[MACE-MPA-0 (machine-learned potential)] tetragonal Si3GeSn2 (space group I-4m2), +6.75% shear strain between [001] and [110]: energy relative to the unstrained cell = 12.57 meV/atom, shear stress = 2.329 GPa